Computed values

Crystal & Symmetry & Case & Functional & D(E) averaged from about 0.2 eV below to about 0.2 eV above EF [states/eV per atom] & Mean magnitude of the group velocity on the Fermi surface [10⁵ m/s] & E_strain [meV per atom] & σ_uniaxial (tensile > 0) [GPa] \\
\hline
TaNbCN & Cm & +2.4% uniaxial strain along [100] & optB88-vdW & 0.530 & 3.307 & 7.927 & 9.197 \\